First-principles data

tetragonal Mo5Ta4 (#139), hafnium-on-tantalum substitution, 1/12 substitution
functional: DFT (PBEsol)
substitution energy: 0.42 eV

orthorhombic HgCd3Se4 (#31), sulfur-on-selenium substitution (site 1 of 3), 1/16 substitution
functional: DFT (PBEsol)
substitution energy: -0.09 eV

tetragonal lead(II) titanate, tellurium-on-lead substitution, 1/8 substitution
functional: HSE06 hybrid DFT
remark: doubtful: it includes the strain energy of another functional's geometry
substitution energy: 4.25 eV

monoclinic ZrSnK2Se4 (#10), indium-on-zirconium substitution, 1/4 substitution
functional: r2SCAN meta-GGA
remark: doubtful
substitution energy: 2.87 eV

orthorhombic Ag5Pd7 (#25), platinum-on-palladium substitution (site 1 of 5), 1/21 substitution
functional: r²SCAN+SOC
remark: doubtful: it includes the strain energy of another functional's geometry
substitution energy: 0.11 eV

Na2TlAs (P21/m), Li substituting for Na (next to 4 As, 5 Na and 3 Tl), 1 in 24
functional: SOGGA
remark: doubtful: it includes the strain energy of another functional's geometry
substitution energy: -0.25 eV

zinc-blende cadmium monosulfide, chromium-on-cadmium substitution, 1/16 substitution
functional: HSE06 hybrid DFT
remark: doubtful: it includes the strain energy of another functional's geometry
substitution energy: 0.56 eV

cubic MgBa3O (#221), lithium-on-magnesium substitution, 1/8 substitution
functional: PET-OMAD-S (machine-learned potential)
substitution energy: 0.23 eV